TaTi6Nb5Al12 (space group I4mm) | DFT-HSE06 (remark: doubtful: it includes the strain energy of another functional's geometry) | energy of mixing ΔE_mix (reference states: TiNbAl2 and TaTiAl2, both in space group P4/mmm) 0.315 meV per atom